Computed values

GGA-PBE run on Ge₂N₄Si [Pm, monoclinic], In_Ge center (site 3 of 4), substitution level 1/12 finished: substitutional energy = 2.73 eV
r²SCAN run on Ge₂PbSi [P4̄m2, tetragonal], As_Ge center, substitution level 1/16 (remark: doubtful: it includes the strain energy of another functional's geometry) finished: substitutional energy = 0.17 eV
GGA-PBEsol run on Al₅TaTi₂ [P4/mmm, tetragonal], W_Ta center, substitution level 1/4 finished: substitutional energy = 0.56 eV
rVV10 run on Cr₂P₃W [P6̄m2, hexagonal], Pb_Cr center, substitution level 1/8 (remark: doubtful: it includes the strain energy of another functional's geometry) finished: substitutional energy = 5.94 eV
GGA-PBEsol run on copper zinc tin sulphide [I4̄, tetragonal], Mg_Zn center, substitution level 1/4 finished: substitutional energy = -1.10 eV
r2SCAN+rVV10 run on InO₃Sc [R3c, rhombohedral], Ce_In center, substitution level 1/8 finished: substitutional energy = -4.08 eV
MACE-MPA-0+D3(BJ) (machine-learned potential) run on 2H-stannic sulfide, Sb_Sn center, doped at 1 in 9, biaxially strained by -2.4% in the (0001) plane finished: substitutional energy = 0.95 eV
GGA-PBE run on tellurium-I, I_Te center, substitution level 1/27 (remark: doubtful: it includes the strain energy of another functional's geometry) finished: substitutional energy = 0.19 eV
PBE+D3(BJ) run on chalcopyrite CuGaSe2 [I-42d], Ge substituting for Ga, 1 in 8 (remark: doubtful: it includes the strain energy of another functional's geometry) finished: substitutional energy = 1.45 eV
r2SCAN+D3(BJ) run on ZrMoS4 [R3m], Ta substituting for Zr, 1 in 4 finished: substitutional energy = 1.02 eV
PBEsol+D3(BJ) run on elemental selenium [P3₁21, trigonal], I_Se center, substitution level 1/27 (remark: doubtful: it includes the strain energy of another functional's geometry) finished: substitutional energy = 0.43 eV
PET-OMat-S (machine-learned potential) run on zinc-blende GaP [F-43m], Sb substituting for P, 1 in 27 finished: substitutional energy = 1.11 eV
GGA-PBE run on HLaO [P4/nmm, tetragonal], Cl_O center, substitution level 1/8 finished: substitutional energy = 3.67 eV
GGA-PBEsol run on AgBi₂CoY₂ [R3m, rhombohedral], Hf_Y center (next to 1 Co), substitution level 1/8 finished: substitutional energy = 1.62 eV
DFT-LDA run on S₃SeSnZr [P3m1, trigonal], In_Sn center, substitution level 1/4 (remark: doubtful: it includes the strain energy of another functional's geometry) finished: substitutional energy = 0.33 eV
PBE+D3(BJ) run on ordered InTe₀.₂₅Se₀.₅S₀.₂₅ [P3m1, trigonal], Bi_Te center, substitution level 1/4 finished: substitutional energy = 1.14 eV